DFT results

formula	space group	system	method	result
Ba3LaTa2O9	P-3m1, trigonal	Nb at the Ta position, 1/6 substitution	r²SCAN+rVV10	density of states within about 0.4 eV of the Fermi energy 0.212 states/eV per atom
URuAl	P-62m	neutral Ru vacancy (next to 6 Al and 3 U), 27-atom cell	r²SCAN	density of states within about 0.4 eV of the Fermi energy 1.133 states/eV per atom; spin polarization ratio near the Fermi energy 39.71 %; total spin moment per cell 16.65 μ_B; maximum local spin moment 1.898 μ_B